First-principles data

At the r²SCAN level, a Ga atom (bonded to 4 O; 3.75 Å from the defect) at interstitial H (charge -1; as a hydroxyl; nearest metals In at 2.7 Å, In at 2.8 Å, In at 2.8 Å, Ga at 2.9 Å and Zn at 3.3 Å) in amorphous In-Ga-Zn oxide (In:Ga:Zn = 3:1:2) (remark: not checked against measurements; a learned potential made the glass; it may ionize in a larger cell; metals trap two of the electrons, and in HSE06 such forms are almost never as stable as charge +1; without the cell's charged background, about 0.2 eV higher per unit of positive charge; with the core hole its sign may differ) shows an initial-state Ga 1s binding-energy shift (relative to its element's mean in the defect-free film) of -0.34 eV and an initial-state Ga 1s binding-energy shift (relative to the same atom without the defect) of -0.08 eV.

At the GGA-PBEsol level, the band of the scissor of AsH2 bonded to Si (one mode per cell) at the reacting site after the step AsH3(g) → AsH2* + H* (at the two atoms of one dimer (bare Si and bare Ge)) on bare silicon (001) surface with a 2×1 reconstruction (simulation cell of 2.4 nm²) (remark: not checked against measurements; the product may have lower forms) shows an infrared intensity (per cell, field normal to the surface) of 0.3 km/mol.

According to DD-r2SCAN, an Os atom occupying a Zr lattice site in baddeleyite (ZrO₂) (total magnetic moment 1 μB for q = +3 and 2 μB for q = +2) (remark: such values missed their lab check) has a relaxation energy (charge +3, from the geometry of charge +2) of 0.84 eV, a Huang Rhys factor (charge +3, from the geometry of charge +2) of 18, an effective phonon energy (charge +3, along the +3/+2 configuration coordinate) of 37 meV, a relaxation energy (charge +2, from the geometry of charge +3) of 0.92 eV, a Huang Rhys factor (charge +2, from the geometry of charge +3) of 21 and an effective phonon energy (charge +2, along the +3/+2 configuration coordinate) of 38 meV.

At the transition-state theory on r2SCAN+rVV10 level, one He atom on free-standing monolayer 1T-HfS2 with one S vacancy in the upper face (remark: not checked against measurements; rough, by a factor of ten or more; no tunnelling) shows a log10 of the rate of crossing the barrier through the sheet in s⁻¹ (per opening, from the gas at 1 bar, 25 °C) of -32.5, a log10 of the prefactor for crossing the barrier through the sheet in s⁻¹ (per opening, from the gas at 1 bar, 25 °C) of 5.9, a log10 of the rate of crossing the barrier through the sheet in s⁻¹ (per opening, from the gas at 1 bar, 400 °C) of -10.7 and a log10 of the prefactor for crossing the barrier through the sheet in s⁻¹ (per opening, from the gas at 1 bar, 400 °C) of 6.3.

At the scalar-relativistic r2SCAN level, an isolated V⁰–Ba⁰ atom pair (lowest electronic state obtained, classical binary collision, repulsive part of the potential only, barium on vanadium at rest, incident energy in the lab frame) (remark: not checked against measurements) shows a nuclear stopping cross section (at 370 eV) of 667 eV Å², a nuclear stopping cross section (at 1109 eV) of 1240 eV Å², a nuclear stopping cross section (at 3696 eV) of 2170 eV Å² and a nuclear stopping cross section (at 11087 eV) of 3390 eV Å².

According to HSE06 on r2SCAN+rVV10 geometries, zinc blende GaN with Lu on 4.17% of the cation sites (stress-free, one quasi-random Ga46Lu2N48 cell) (remark: not checked against measurements) has a highest filled level relative to the wurtzite phase's (aligned at the anions) of 0.01 eV and a lowest empty level relative to the wurtzite phase's (aligned at the anions) of -0.18 eV.

According to optB86b-vdW, a parallel bilayer of HfSe2 in AbC AbC stacking (sites lettered from the bottom, anions in capitals) (remark: not checked against measurements) has a valence band maximum relative to the vacuum above of -5.590 eV and a conduction band minimum relative to the vacuum above of -5.181 eV.

At the r2SCAN+rVV10 level, Mg-doped monoclinic Hf₀.₅Zr₀.₅O₂ (P21/c) with Mg on 3.12% of cation sites and charge-compensating vacancies on 1.56% of O sites (εxx = εyy = -2% referred to the polar phase's (001) plane, this phase's own lowest-energy orientation, one SQS realization, Zr₁₆Hf₁₅MgO₆₃) shows a monoclinic angle of 98.0 degrees, a volume per cation site of 33.60 Å³ and a mean in-plane stress (positive if tensile) of -9.7 GPa.

According to rev-vdW-DF2, SiF(CH₃)₂(ads) → SiFCH₃(ads) + CH₃(ads) on Mo(110) (remark: this method missed its lab check) has an activation barrier from the adsorbed reactant of 0.50 eV.

At the PBE0-D3(BJ)//ωB97X-D3(BJ) level, gaseous RhCp(NMe3)⁻ (doublet, anion of: (cyclopentadienyl)(trimethylamine)rhodium) (remark: a ground state's spin is unsure; the ion is at best metastable) shows an electronic energy of the quartet relative to the doublet of 0.24 eV.

According to r²SCAN, a Ru atom occupying an Al lattice site in zinc blende AlAs (F4̄3m) (q = +1) has a distance from Ru to As (the 4 nearest As) of 2.39 Å and a stretching force constant between Ru and As (the 4 nearest As) of 8.8 eV/Å².

At the PBEsol + Boltzmann transport with a constant mean free path level, Y₃GaC (Pm3̄m) (r2SCAN-relaxed structure) (remark: not checked against measurements; its Fermi surface is small, so slight doping could change this greatly) shows a transverse orbital magnetoresistance Δρ/ρ (averaged over three axes, with field times mean free path at 100 T nm) of 7.0 %, a transverse orbital magnetoresistance Δρ/ρ (averaged over three axes, with field times mean free path at 1000 T nm) of 160 %, a longitudinal orbital magnetoresistance Δρ/ρ (averaged over three axes, with field times mean free path at 100 T nm) of 0.64 % and a longitudinal orbital magnetoresistance Δρ/ρ (averaged over three axes, with field times mean free path at 1000 T nm) of 3.5 %.

According to r2SCAN+rVV10, rutile TiO₂ with 2 Ti replaced by Y and 1 oxygen vacancy in a supercell of 8 formula units (coherent epitaxial (110) film on MoO₂, most stable of the arrangements tested, P1 structure) (remark: not checked against measurements; the rutile cell is partly reconstructed; functionals give different space groups; for one orientation of the dopants) has an effective coordination number of Y of 6.2, a largest displacement of Y from its ideal site of 1.49 Å and a largest displacement of O from its ideal site of 0.99 Å.

According to rev-vdW-DF2//r2SCAN+rVV10, the etch reaction ZnCl2(s) + HNMe2(g) → ZnCl(NMe2)(g) + HCl(g) of bulk solid ZnCl₂ (Pna21) (remark: only r2SCAN+rVV10 has a lab check's verdict) has an overall reaction energy per atom removed of 2.47 eV.

At the r²SCAN level, a K atom occupying a Ga lattice site in wurtzite GaN (total magnetic moment 0 μB for q = +2 and 1 μB for q = +1) (remark: the spin is unsure; may be a broken-symmetry spin state; one charge would lose its carrier to a band; this method missed its lab check) shows a transition level above valence band (+2/+1) of -0.17 eV and a transition level below conduction band (+2/+1) of 2.53 eV.

According to r2SCAN on r2SCAN+rVV10 geometries, one Ne atom in amorphous Nb2O5 (at one cell's lowest site, centred 2.77 Å from the nearest atom of the undisturbed glass, closest contact Ne to O 2.82 Å) (remark: not checked against measurements; a learned potential made the glass) has a solution energy (from the free gas, negative if bound) of -0.03 eV.